We ran r²SCAN on r²SCAN+rVV10 geometries on one N2 molecule in glassy Al2SiO5 (at one cell's bottleneck, in a ring of 3 Al, 3 Si and 6 O atoms, centred 1.95 Å from the nearest atom of the undisturbed glass, closest contact N to O 2.25 Å) (remark: not checked against measurements; a learned potential made the glass; bonds of the glass change; counted from a lower form of the glass; the top is approximate, as no saddle converged) and found that its Ea for diffusion (highest transition state on the easiest route through the glass vs. the most stable site) is 2.37 eV.